First-principles data

Task: estimate the HSE06 on r²SCAN geometries result for an In atom (bonded to 5 O; 3.11 Å from the defect) at interstitial H (charge -1; as a hydroxyl; nearest metals In at 2.3 Å, In at 2.7 Å, In at 2.7 Å, In at 2.8 Å and In at 3.1 Å) in amorphous In2O3 (a-In2O3) (remark: such values missed their lab check, which had only other elements; a learned potential made the glass; it may ionize in a larger cell; metals trap two of the electrons, and in HSE06 such forms are almost never as stable as charge +1; includes a lasting rearrangement of the glass).
Answer: quadrupole coupling C_Q of ¹¹⁵In 116 MHz

Q: What does r²SCAN+rVV10 give for the m-WO3(001)-supported Co_4 cluster (bare support) (lowest-energy 3D or upright configuration) (remark: an atom lies within the surface; the heaped form may be barely stable, or a saddle)?
A: The shortest Co-Co distance within the cluster is 2.17 Å, the shortest distance to a surface O atom is 1.88 Å, the net Bader charge on the cluster is 2.39 e, the net Hirshfeld spin moment on the cluster is 8.7 μB and the adhesion energy against the free cluster frozen in this shape (positive if bound) is 7.51 eV.

Task: estimate the HSE result for a V_O–2H complex near the o-HfO2(100)/a-SiO2 interface (in orthorhombic HfO2, 0.7 Å from interface 1) (remark: one site in one model; not checked against measurements).
Answer: binding energy (positive if bound) relative to 2 separate atoms of interstitial H 6.1 Å into the orthorhombic HfO2 (Fermi level at the CBM of orthorhombic HfO2) -0.02 eV

Task: estimate the optB88-vdW//rev-vdW-DF2 result for the AlH2(acac)* to AlH(acac)* + H* conversion on the (111) surface of platinum (acac: acetylacetonate) (remark: the same calculation in rev-vdW-DF2 missed its lab check; the saddle is mainly another motion than the bond's breaking).
Answer: activation barrier from the adsorbed reactant 0.09 eV and energy of the transition state relative to the gas-phase reactant -0.25 eV

Task: estimate the HSE result for a F_O-Vac_Ge pair in α-quartz GeO2 [P3_121] (charge 0, spin 1/2, about C1 symmetry, nucleus: O with 2 Ge at 1.74 to 1.75 Å, 2.88 Å from the atom with the most spin).
Answer: principal ¹⁷O hyperfine value (smallest in size) -7.05 MHz, principal ¹⁷O hyperfine value (middle in size) -7.08 MHz, principal ¹⁷O hyperfine value (largest in size) -14.9 MHz and core-polarization part of the isotropic ¹⁷O hyperfine coupling 1.73 MHz

Q: What does optB88-vdW//rev-vdW-DF2 give for the reaction SiH3F* → SiH2F* + H* on Ni/Si-terminated NiSi(010) (axes b < a < c) (remark: the same calculation in rev-vdW-DF2 missed its lab check; the barrier may be too low, as DFT didn't follow the whole path)?
A: The activation barrier from the adsorbed reactant is 0.14 eV and the energy of the transition state relative to the gas-phase reactant is -0.64 eV.

Q: What does r²SCAN give for layered hexagonal (held flat) AlN with Mg on 25% of the cation sites and Hf on 25% of the cation sites, with the dopants filling adjacent basal planes in turn (Al24Mg12Hf12N48 supercell, cell shape and volume relaxed to zero stress) (remark: not checked against measurements)?
A: The lattice constant a is 3.541 Å and the lattice constant c is 4.251 Å.

Q: What does r²SCAN give for an O atom (bonded to 2 Ga and 1 Zn; 1.60 Å from the defect) at an O vacancy (charge 0; the missing O was bonded to 3 Ga; nearest metals Ga at 1.4 Å, Ga at 2.2 Å, Ga at 2.8 Å, Zn at 3.3 Å and Ga at 3.3 Å) in amorphous Ga-Zn oxide (Ga:Zn = 2:1) (remark: not checked against measurements; a learned potential made the glass; with the core hole its sign may differ)?
A: The initial-state O 1s binding-energy shift (relative to its element's mean in the defect-free film) is -0.32 eV and the initial-state O 1s binding-energy shift (relative to the same atom without the defect) is -0.34 eV.